DFT results

| Formula | Symmetry | System | Functional | Result |
|---|---|---|---|---|
| indium nitride (InN) | - | sheared by +0.75% between the [11-20] and [0001] axes | PBE+D3(BJ) | energy difference ΔE with respect to the unstrained lattice 0.113 meV atom⁻¹; shear stress 0.307 GPa |
| CuSbSr | No. 194 | uniaxial [0001] strain of +1% | revPBE | energy difference ΔE with respect to the unstrained lattice 0.591 meV atom⁻¹; σ (uniaxial, tension positive) 0.534 GPa |
| CuPt-ordered AlAs2Ga | - | (0001) in-plane biaxial strain of +2%, no out-of-plane cell relaxation | PET-MAD-S 1.6 (machine-learned potential) | energy difference ΔE with respect to the unstrained lattice 9.258 meV atom⁻¹; ⟨σ∥⟩ (tension positive) 3.086 GPa |
| Bi2Sb4Te9 | No. 164 | biaxial ε∥ = -1.5%, (0001) plane | PET-MAD-S 1.6+D3(BJ) (machine-learned potential) | energy difference ΔE with respect to the unstrained lattice 2.856 meV atom⁻¹; ⟨σ∥⟩ (tension positive) -0.938 GPa |
| Mg4O8SiSn | No. 216 | biaxial ε∥ = +3%, (001) plane | MACE-MPA-0 (machine-learned potential) | energy difference ΔE with respect to the unstrained lattice 13.21 meV atom⁻¹; ⟨σ∥⟩ (tension positive) 6.214 GPa |
| boron oxide (B2O3) | No. 167 | biaxial ε∥ = +3%, (0001) plane | r2SCAN+rVV10 | energy difference ΔE with respect to the unstrained lattice 17.37 meV atom⁻¹; ⟨σ∥⟩ (tension positive) 9.645 GPa |
| niobium dioxide (NbO2) | No. 141 | (110) in-plane biaxial strain of -1.5%, no out-of-plane cell relaxation | PET-OMAD-S (machine-learned potential) | energy difference ΔE with respect to the unstrained lattice 6.716 meV atom⁻¹; ⟨σ∥⟩ (tension positive) -6.231 GPa |
| F6SnZr | - | isolated sheet, -1% in-plane biaxial strain | DFT (PBE) | energy difference ΔE with respect to the unstrained lattice 1.730 meV atom⁻¹; average in-plane stress (tensile positive) -0.651 N/m |
| willemite-II Si3N4 | I-43d | +2% biaxial strain in the (001) plane | PET-OMAD-S (machine-learned potential) | energy difference ΔE with respect to the unstrained lattice 8.520 meV atom⁻¹; ⟨σ∥⟩ (tension positive) 6.937 GPa |
| BiTe | P-3m1 | +1.5% shear strain between [0001] and [1-100] | GFN1-xTB (tight binding) | energy difference ΔE with respect to the unstrained lattice 1.338 meV atom⁻¹; shear stress 0.971 GPa |
| O6TiZn2Zr | No. 12 | (001) in-plane biaxial strain of +2%, no out-of-plane cell relaxation | PET-OMat-S (machine-learned potential) | energy difference ΔE with respect to the unstrained lattice 9.995 meV atom⁻¹; ⟨σ∥⟩ (tension positive) 6.059 GPa |
| CuGaSeTe | No. 24 | biaxial ε∥ = +2%, (001) plane | revPBE | energy difference ΔE with respect to the unstrained lattice 4.094 meV atom⁻¹; ⟨σ∥⟩ (tension positive) 1.168 GPa |